DFT results

CuMn5(PO4)6 (#1)
functional: r2SCAN+U
P–O nearest-neighbor distance: 1.50 angstrom
Mn–O nearest-neighbor distance: 1.84 angstrom
Cu–O nearest-neighbor distance: 1.92 angstrom

SrHg2 (#74)
functional: r2SCAN
calculated E_gap: 0.00 eV